Task: estimate the PBE+D3 result for a neutral vacancy on the In sublattice (site 2 of 5) in In₅GaN₆ in P3m1 (36-atom cell).
Answer: calculated energy separation between the highest filled and lowest empty states 0.000 eV

Q: What does PET-OMat-S (machine-learned potential) give for InGa₄As₃Sb₂ in Imm2 (remark: without LO-TO splitting)?
A: The highest phonon wavenumber at q = 0 (without LO–TO splitting) is 240 cm⁻¹.